DFT results

formula, system, theory, remark, result
a-Si3N4 with coverages of 4.3 nm⁻² for F and 4.3 nm⁻² for NH, "etch step (*N)3SiF + HCl(g) → (*N)2SiClF + *NH (HCl breaking the Si-N back bond), at the Si that starts bonded to F at 1.58, N at 1.73, N at 1.77 and N at 1.80 Å, whose 1.77 Å bond breaks, 1.16 nm² cell", r2SCAN+rVV10, "not checked against measurements; its edge-sharing tetrahedra may be unusually reactive; one patch of a glass that a learned potential made; one site of one small amorphous model; the surface is metastable, as it has a lower form", energy of reaction (infinitely separated reactants to product) 0.03 eV
the reaction CH3CH* + O* → CH2CH* + OH* on Cu(111), -, optB88-vdW//rev-vdW-DF2, not checked against measurements, reaction energy for separately adsorbed reactants and products -0.42 eV
adsorbate-free Si(001)-(2×1) strained biaxially by −3.0% in the surface plane, "reaction In (adatom) + Si (top layer) → In (top layer) + Si (adatom) (an adatom's exchange into the top layer), 2.22 nm² cell", RPBE//r2SCAN+rVV10, not checked against measurements, energy of reaction 1.10 eV
I elimination from adsorbed cyclo[CH(SiI3)CHCHCHCH] to adsorbed cyclo[CH(SiI2)CHCHCHCH] plus adsorbed I on the Si-terminated Mo3Si(110) surface, -, RPBE//rev-vdW-DF2, not checked against measurements, reaction energy for separately adsorbed reactants and products -0.56 eV
amorphous Al2O3 surface bearing 7.2 OH groups per nm², "reaction OH* + PhCOOH → C7H5O2* + H2O (PhCOOH = benzoic acid), 1.11 nm² cell", r2SCAN+rVV10, not checked against measurements; one patch of a glass that a learned potential made; other bonds change too; the slab has a lower form, "overall reaction energy, separated reactants to separated products -0.80 eV; product desorption energy 0.47 eV"
amorphous SiO2 with one OH group to six Si (modelled as Si36O75H6), "reaction Si-O + H2 → Si-H + H-O of one molecule with one Si-O bond, at one 1.63 Å bond picked for a low product, with the attacked Si bonded to 4 O, and the leaving O to 2 Si at an angle of 125° to the bond", r2SCAN+rVV10, this method missed its lab check on reaction energies; the glass is a bond-switching model, energy of the product minus that of the free molecule plus the empty glass 0.58 eV
the reaction SiHF2* → SiHF* + F* on Mo(111), -, r2SCAN+rVV10//rev-vdW-DF2, not checked against measurements, reaction energy for separately adsorbed reactants and products 0.02 eV
(100) surface of Si0.5Ge0.5 in the 2×1 reconstruction with one H at each end of every dimer, "etch step (*Ge)(*Si)SiH2 + H(g) → (*Ge)SiH3 + *Si• (H• breaking the Si-Si back bond; once the site has reacted with 1 H2), at a site with one Si that starts bonded to H at 1.49, H at 1.49, Si at 2.35 and Ge at 2.39 Å, whose 2.35 Å bond breaks, 1.22 nm² cell", HSE06-D3(BJ)//r2SCAN+rVV10 with a CCSD(T) cluster correction, not checked against measurements; one random arrangement of the alloy, energy of reaction (infinitely separated reactants to product) -1.07 eV
bare Ru(0001), "reaction TiCl4 → TiCl3* + Cl* (dissociative adsorption), 1.01 nm² cell", rev-vdW-DF2//r2SCAN+rVV10, not checked against measurements; other bonds change too, E_rxn (product vs. separated reactants) -2.93 eV
decomposition of surface-bound CH3C to surface-bound CH2C and hydrogen adatom on W(110), -, rev-vdW-DF2, not checked against measurements, reaction energy for separately adsorbed reactants and products -0.08 eV
dissociation of adsorbed SiH3F into adsorbed SiH3 and an adsorbed F atom on Si-terminated PtSi(011) (axes b < a < c), -, RPBE//rev-vdW-DF2, not checked against measurements, reaction energy for separately adsorbed reactants and products -1.37 eV
"Si(100)-(2×1), with one H on each dimer atom", "reaction Si-H* + Ru(PhEt)(Et-chd) → Si-Ru(PhEt)(Et-chd·H)* (Ru(PhEt)(Et-chd) = (1-ethyl-1,4-cyclohexadiene)(ethylbenzene)ruthenium), 1.18 nm² cell", rev-vdW-DF2//r2SCAN+rVV10, not checked against measurements, adsorbed-product state energy with respect to the isolated reactants (with annealing of the surface) -0.84 eV
I* + Si2H6* → HI* + SiH3SiH2* on Si-terminated NbSi2(10-12), -, rev-vdW-DF2, not checked against measurements, reaction energy for separately adsorbed reactants and products 0.75 eV
decomposition of MoOCl3* into MoOCl2* and Cl* over the Mo/Si-terminated (110) facet of MoSi2 in its tetragonal phase, -, r2SCAN+rVV10//rev-vdW-DF2, this method puts whole depositions too far uphill, reaction energy for separately adsorbed reactants and products 0.07 eV
reaction Ir(MeCp)* → Ir(cyclo[C(CH2)CHCHCHCH])* + H* on Ir(111), -, optB88-vdW//rev-vdW-DF2, this method puts whole depositions too far uphill, reaction energy for separately adsorbed reactants and products 0.18 eV
CH3CCH(ads) → CH2CCH(ads) + H(ads) on Si-terminated NiSi2(111), -, RPBE//rev-vdW-DF2, not checked against measurements, reaction energy for separately adsorbed reactants and products 0.44 eV
the reaction MoO2(NH)Br* → MoO2(NH)* + Br* on Mo/N-terminated β-Mo2N(001), -, rev-vdW-DF2, this method puts whole depositions too far uphill; the program warned about an electronic state, reaction energy for separately adsorbed reactants and products -0.07 eV
the reaction CH3C(CH3)N* → CH3C(CH2)N* + H* on N-terminated ε-TaN(10-11), -, RPBE//rev-vdW-DF2, not checked against measurements, reaction energy for separately adsorbed reactants and products -0.67 eV
reaction chain-C6* → 2 CCC* on Ni/Si-terminated NiSi(111), chain-C6: a chain of bare carbon atoms, RPBE//rev-vdW-DF2, not checked against measurements; the surface itself rearranges, reaction energy for separately adsorbed reactants and products -0.55 eV
the reaction CH2C(CH)NC(CH3)NC(CH2)CH2* → CH2C(CH2)NC(CH3)NCCH2* + CH* on Ni-terminated δ-Ni2Si(100) (axes b < a < c), -, RPBE//rev-vdW-DF2, not checked against measurements, reaction energy for separately adsorbed reactants and products 0.83 eV
the reaction WO2Cl2* + SiH3* → WO2Cl* + SiH3Cl* on Si-terminated tetragonal WSi2(112), -, r2SCAN+rVV10//rev-vdW-DF2, this method puts whole depositions too far uphill, reaction energy for separately adsorbed reactants and products 0.40 eV
"cleavage of hydrogen from surface-bound CHC, with C2 and H both staying adsorbed, on θ-CuAl2(001) terminated by aluminum", -, rev-vdW-DF2, not checked against measurements; the surface itself rearranges, reaction energy for separately adsorbed reactants and products 0.29 eV
AlH3(N(CH3)3)(a) → AlH2(N(CH3)3)(a) + H(a) on RhAl (110) with Al/Rh termination, -, r2SCAN+rVV10//rev-vdW-DF2, this method puts whole depositions too far uphill, reaction energy for separately adsorbed reactants and products -0.01 eV
amorphous TiO2 surface bearing 4.1 OH groups per nm², "reaction C4H9S* → C4H8 + S* + H* at a full inhibitor layer of butanethiol (bound by BuSH + OH* → C4H9S* + H2O; 2.7 per nm²), 1.46 nm² cell", rev-vdW-DF2//r2SCAN+rVV10, r2SCAN+rVV10 missed its lab check on layers' densities and losses; one patch of a glass that a learned potential made; other bonds change too, reaction energy with products adsorbed 1.20 eV; reaction energy to the separated products 1.80 eV; product desorption energy 0.60 eV
dissociation of adsorbed SiClI into adsorbed SiCl and an adsorbed I atom on Si-terminated IrSi(011) (axes b < a < c), -, rev-vdW-DF2, not checked against measurements, reaction energy for separately adsorbed reactants and products 0.08 eV
Y2Si2O7 in the amorphous state, "reaction Si-O + H2O → Si-OH + H-O of one molecule with one Si-O bond, at one 1.7 Å bond picked for a low product, with the attacked Si bonded to 4 O, and the leaving O to 2 Si and 1 Y at angles of 128° and 139° to the bond", PBE0-D3(BJ) on r2SCAN+rVV10 geometries, the same calculation in r2SCAN+rVV10 missed its lab check on reaction energies; a learned potential made the glass; other bonds change too; the search is unsure in glasses with a metal, energy of the product minus that of the free molecule plus the empty glass -0.96 eV
elementary step Ti(CH3CH(CH3)O)(NH)* + H* → Ti(NH)* + CH3CH(CH3)OH* over TiN(100) with mixed N/Ti termination, -, RPBE//rev-vdW-DF2, this method puts whole depositions too far uphill, reaction energy for separately adsorbed reactants and products 1.72 eV
"OH-terminated wz-CoO(0001), 5.7 bridge-bonded OH per nm², a model for cobalt's native oxide", "reaction Mo(CO)6 → Mo(CO)5* + CO, 1.40 nm² cell", r2SCAN+rVV10, not checked against measurements, "reaction energy before product desorption, relative to the separated reactants -0.12 eV; overall reaction energy, separated reactants to separated products 0.17 eV; product desorption energy 0.29 eV"
reaction AlCpI2* → AlI2* + (Cp)* on Al/Co-terminated CoAl(110), -, optB88-vdW//rev-vdW-DF2, "this method puts whole depositions too far uphill; a bond is so stretched that an adsorbate may be little more than its pieces; close to its periodic image, so may depend on the cell's size", reaction energy for separately adsorbed reactants and products 0.35 eV
amorphous HfO2 surface bearing 6.7 OH groups per nm², "reaction O-H* + MoO2Cl2 → O-MoO2Cl* + HCl at a full inhibitor layer of trimethoxy(propyl)silane (bound by Si(nPr)(OMe)3 + H* → SiC5H13O2* + CH4O; 2.5 per nm²), less one molecule per cell,, 1.19 nm² cell", r2SCAN+rVV10, not checked against measurements; one patch of a glass that a learned potential made, "reaction energy before product desorption, relative to the separated reactants -1.07 eV"
the reaction C2* → 2 C* on Co(0001), -, RPBE//rev-vdW-DF2, not checked against measurements, reaction energy for separately adsorbed reactants and products 0.58 eV
"a-Si:H (10% H, H12Si108 cell)", "reaction Si-Si + H2 → Si-H + H-Si of one molecule with one Si-Si bond, at one 2.33 Å bond picked as typical, with the attacked Si bonded to 4 Si, and the leaving Si to 4 Si at angles of 89°, 111° and 134° to the bond", PBE0-D3(BJ) on r2SCAN+rVV10 geometries, the same calculation in r2SCAN+rVV10 missed its lab check on reaction energies; a learned potential made the glass; some cells of the glass have a lower form, energy of the product minus that of the free molecule plus the empty glass 0.77 eV